Simulation summary

α-quartz SiO2 (space group P3221), C on O's site next to interstitial Li, net spin 2 μB at charge +1 and 1 μB at charge 0, in a metastable form at charge 0 by DD-r²SCAN (remark: the pair isn't bound at some charges; such values missed their lab check) → photon energy of vertical emission on electron capture at charge +1, if radiative 3.90 eV, vertical photoionization energy for electron emission from charge state 0 6.66 eV, vertical transition energy for radiative hole capture, initial charge state 0 3.92 eV, vertical photoionization energy for hole emission from charge state +1 6.68 eV
the reaction CH3CNCH2* → CH3C* + CH2N* on Al/Cu-terminated θ-CuAl2(101) by r²SCAN+rVV10//rev-vdW-DF2 (remark: not checked against measurements) → reaction energy with each species adsorbed separately 0.34 eV
4H-SiC, Si vacancy complexed with Mg incorporated on the Si sublattice (VSi–MgSi), in its lowest form at each charge by r²SCAN (remark: the spin is unsure; not checked against measurements) → relaxation volume for q = +1, E_F at the VBM 9.0 Å^3, charge-state +1 relaxation volume, Fermi level pinned to the conduction band edge 9.4 Å^3, slope of defect formation energy vs. (001) biaxial tensile strain, charge state +1, Fermi level at VBM -187 meV/%, dE_f/dε for uniaxial stress ∥ [100] (ε > 0 in tension, q = +1, E_F = E_VBM, min. over orientations) -124 meV/%, maximum strain derivative of the defect formation energy over orientations, uniaxial tension along [100], charge state +1, Fermi level at the VBM 23 meV/%
one Pb atom on free-standing monolayer 1H-MoS2 with three empty S columns about one ring by rev-vdW-DF2 on r²SCAN+rVV10 geometries (remark: not checked against measurements; leaving the opening costs more) → through-sheet diffusion barrier from where the atom lands 2.91 eV
aqueous conversion of [Sn(C2H7NO)(OH)(H2O)]⁺ (distorted seesaw, singlet, ligand bound by 1 alcohol OH and 1 amine N, protonated at coordinated alcohol O) to [Sn(C2H6NO)(H2O)2]⁺ (seesaw, singlet, ligand bound by 1 alcohol O and 1 amine N), balanced by liquid water; ligand, in any protonation state: ethanolamine by r²SCAN-D4/SMD//B3LYP-D4 with no outer waters (remark: not checked against measurements) → standard Gibbs free energy change at 25 °C 4.9 kJ/mol
Ru (space group P63/mmc), Ti-P pair (Ti on Ru's site and P on Ru's site), 96-site supercell, 2.78 Å apart, on lattice sites 2.71 Å apart, sharing 4 host neighbours by PBEsol on rescaled r²SCAN geometries (remark: the same calculation in r2SCAN missed its lab check on indium's pairs in Cu and Ag; the interaction reaches far, so further shells and periodic images may matter) → E_bind (> 0 attractive, < 0 repulsive) 0.105 eV
Si(OEt)4 adsorbed on hydroxylated wurtzite ZnO(0001), with 5.6 bridging OH per nm², coverage 0.92 per nm², intact by r²SCAN+rVV10 (remark: the slab has an unscreened polarization field; a bond of the surface opens) → sum of the net atomic Bader charges over the adsorbate 0.05 e, vacuum-level change caused by the adsorbate 0.79 eV
dissociation of adsorbed SiH₂I₂ into SiHI₂* and H* on the Co/Si-terminated (100) surface of CoSi at an EtCp precoverage of 1.9 nm⁻², 1.56 nm² cell by rev-vdW-DF2 (remark: this method missed its lab check on clean surfaces' barriers) → E_a,rev (from separately adsorbed products) 0.24 eV, apparent activation energy relative to the gas-phase reactant -2.14 eV
OH-terminated α-Al₂O₃(0001) with 15.3 bridging OH nm⁻², band of the bend of OH bonded to two Al (the highest in wavenumber of 4 such; one mode per cell) at the reacting site after the step O-SiMe3* + AlMe3 → O-AlMe2* + SiMe4 (earlier: SiMe3(NMe2) binds at O-H and loses NMe2 as HNMe2), 1.4 nm² cell by r²SCAN+rVV10 (remark: not checked against measurements; the product may have lower forms) → surface-normal component of the infrared intensity per cell 4.5 km/mol
gaseous MnCp(CO)2(NH3), name: amminedicarbonyl(cyclopentadienyl)manganese by binary-encounter-Bethe (BEB) theory on G0W0 levels//ωB97X-D3(BJ) (remark: not checked against measurements) → σ_ion (total, electron impact, 50 eV) 24.6 Å², σ_ion (total, electron impact, 70 eV) 26.5 Å², σ_ion (total, electron impact, 100 eV) 26.4 Å², σ_ion (total, electron impact, 200 eV) 21.9 Å², σ_ion (total, electron impact, 500 eV) 13.4 Å², σ_ion (total, electron impact, 1000 eV) 8.26 Å²
non-crystalline La₂O₃ layer over a non-crystalline HfO₂ underlayer, O atom (bonded to 5 La at 2.37 to 2.90 Å; 6.0 Å from the defect's centre; 5.0 Å into the amorphous La2O3 from the other interface) at an O vacancy (charge 0; 3.5 Å into the amorphous La2O3 from the interface) in a stack by HSE06 (remark: one small model of the interface; includes a wider rearrangement of the stack; atoms move off their sites; the atoms were relaxed in a higher electronic state) → oxygen partial atomic charge (IAO scheme, ground state) -0.75 e
m-ZrO₂, Ti incorporated on the Zr sublattice complexed with F incorporated on the O sublattice (TiZr–FO), charge -1, spin 1, on the O site with 3 Zr at a mean 2.09 Å, about C1 symmetry, nucleus: Zr with 7 O at 2.09 to 2.27 Å, 3.28 Å from the atom with the most spin by PBEsol on HSE06 geometries (remark: hardly checked against measurements for such a metal; the isotropic part lacks core polarization) → axial hyperfine parameter b of ⁹¹Zr (defined by A∥ = a + 2b) -0.99 MHz
o-HfO₂ (space group Pca2₁, orthorhombic), N incorporated on the O sublattice complexed with N incorporated on the O sublattice (NO–NO), charge -1, spin 1/2, on the O site with 3 Hf at a mean 2.10 Å and the O site with 4 Hf at a mean 2.18 Å, about C1 symmetry, nucleus: O with 3 Hf at 2.05 to 2.13 Å, 2.81 Å from the atom with the most spin by r²SCAN on HSE06 geometries (remark: this charge is never the stable one; the electron may be partly the host's own) → ¹⁷O NQCC 1.80 MHz, atomic spin population (Voronoi partitioning) 0.024 electrons
tetragonal (P42/nmc) HfO2 with Ca on 6.25% of the cation sites and Ta on 12.5% of the cation sites, stress-free, one quasi-random Hf26Ta4Ca2O64 cell by HSE06 (remark: not checked against measurements; the tetragonal cell is distorted, and is tetragonal only on average) → calculated electronic band gap (counting any defect levels) 5.54 eV
(100) surface of Si₀.₅Ge₀.₅ in the 2×1 reconstruction with one H at each end of every dimer, etch step (*GeH)(*Si)2SiH + H(g) → (*GeH)(*Si)SiH2 + *Si• (H• breaking the Si-Si back bond), at a site with one Si that starts bonded to H at 1.49, Si at 2.35, Si at 2.36 and Ge at 2.46 Å, whose 2.36 Å bond breaks, 1.22 nm² cell by HSE06-D3(BJ)//r²SCAN+rVV10 (remark: not checked against measurements; one random arrangement of the alloy) → E_rxn (product minus isolated reactants) -0.96 eV
TiN(111), with a full layer of NH in the places of the next N, N atom (in C6H18N3Zr; bonded to 2 C and Zr; accepting an H bond from N; one of 3 alike) of the adsorbed product of the step N-H* + Zr(NMe2)4 → N-Zr(NMe2)3* + HNMe2, coverage 1.08 per nm² by r²SCAN ΔSCF on r²SCAN+rVV10 geometries (remark: not checked against measurements; an idealized termination; the product may have lower forms; the hole is probably overscreened in this small cell) → N 1s XPS chemical shift vs. N bonded to 2 C and Zr in gas-phase Zr[N(CH3)2]4 (adsorbate-free surface work function added) -2.39 eV, final-state (screening) part of the N 1s shift (relative to N bonded to 2 C and Zr in gaseous Zr(NMe2)4, after adding the adsorbate-free surface's work function) -1.39 eV
H2 adsorbed on Ru/Si-terminated CsCl-type RuSi(110) precovered with 6.2 P per nm², 0.97 nm² cell by r²SCAN+rVV10//rev-vdW-DF2 (remark: the same calculation in rev-vdW-DF2 missed its lab check on clean surfaces; it binds differently on the clean surface) → change in adsorption energy relative to the clean surface (positive = weaker binding) 0.40 eV
reaction Rh(C2H4)2(Cp)* → Rh(C2H4)(Cp)* + C2H4* on Rh(111) precovered with 12.7 H per nm², 1.57 nm² cell by rev-vdW-DF2 (remark: this method missed its lab check on clean surfaces' barriers; any barrier to entering the layer is left out; only an estimate, as no saddle converged) → apparent activation energy relative to the gas-phase reactant 0.15 eV
wurtzite AlN (space group P63mc), Co on Al's site, charge 0, spin 2, about Cs symmetry, nucleus: Co with 4 N at 1.93 to 1.96 Å, part of the defect and with the most spin by PBEsol on HSE06 geometries (remark: not checked against measurements; not a gapped ground state in this method) → cobalt-59 electric quadrupole coupling constant eQV_zz/h 31.8 MHz
N1 Ta1 (space group P-62m, hexagonal), In incorporated on the N sublattice (InN), rich limits set by the pure elements or spontaneous vacancies, ignoring other compounds by optB86b-vdW on r²SCAN geometries (remark: not checked against measurements; may not be converged with the cell's size) → dissolution energy of In from bulk In (Ta-rich) 9.01 eV, dissolution energy of In from bulk In (N-rich) 11.69 eV
amorphous multicomponent oxide with In, Ga and Zn cations in a mole ratio of 1:2:1, O atom (bonded to 1 In and 2 Ga; 2.71 Å from the defect) at an O vacancy (charge +2; the missing O was bonded to 1 In and 2 Ga; nearest metals Ga at 2.0 Å, In at 2.4 Å, Ga at 3.0 Å, Ga at 3.1 Å and Ga at 3.2 Å) by HSE06 on r²SCAN geometries (remark: such values missed their lab check; a learned potential made the glass) → ¹⁷O quadrupolar coupling constant C_Q 5.31 MHz
reaction Ru(chd)(CO)3* → Ru(cyclo[CH2CHCHCHCHCH])(CO)3* + H* on Al-terminated RuAl(100) precovered with 16.1 H per nm², 1.61 nm² cell, chd: 1,3-cyclohexadiene by RPBE//rev-vdW-DF2 (remark: it binds differently on the clean surface) → E_TS(covered) − E_TS(clean), both relative to the gas phase 0.11 eV
O interstitial near the amorphous HfO₂/monolayer MoS₂ interface, 0.0 Å into the monolayer MoS2 from interface 2, bonded to 1 Hf + 1 S at charge 0, bonded to 1 Hf + 1 S at charge -2 by HSE06+D3(BJ) (remark: one site in one model) → net spin magnetic moment in charge state -2 0.00 Bohr magnetons, d(O–S), shortest bond of the O atom, q = -2 1.637 Å, IAO atomic charge of O for the defect in charge state -2 -0.80 e
indium gallium oxide (amorphous, 2 In per 1 Ga), O atom (bonded to 2 In and 1 Ga; 3.11 Å from the defect) at an O vacancy holding one H (charge -1; as H on metal; the missing O was bonded to 1 In and 2 Ga; nearest metals Ga at 1.7 Å, Ga at 1.9 Å, In at 1.9 Å, In at 3.2 Å and In at 3.3 Å) by HSE06 on r²SCAN geometries (remark: such values missed their lab check; a learned potential made the glass; it may ionize in a larger cell; metals trap two of the electrons, and in HSE06 such forms are almost never as stable as charge +1) → ¹⁷O quadrupolar coupling constant C_Q 4.94 MHz